Calculated properties

| compound | space group | method | remark | BaSrS2O8–BaSrSe2O8 mixing energy (P-3m1 endmembers as reference) [meV per atom] |
|---|---|---|---|---|
| BaSrSeSO8 | P3m1 | DFT (PBEsol) | doubtful: the cell and its end members may not have kept one structure | 5.069 |